* cesium silver aluminum chloride (Cs₂AgAlCl₆) [Fm3̄m], on the lattice of Cs2KAlCl6: r2SCAN (remark: without LO-TO splitting) highest phonon wavenumber at q = 0 (without LO–TO splitting) 272 cm-1